First-principles data

## fluorinated β-Ga₂O₃(010) with 2.9 terminal and 8.7 bridging F per nm², etch step *GaF2 + HCl(g) → *GaF2-Cl + H (on 1 O) (HCl splitting its H-Cl bond), at a site with one Ga that starts bonded to F at 1.75, F at 1.99, O at 1.87, O at 1.87 and O at 2.05 Å, 1.37 nm² cell
r2SCAN+rVV10 results
remark: the surface is metastable, as it has a lower form
length of the new Ga-Cl bond in the product: 2.20 Å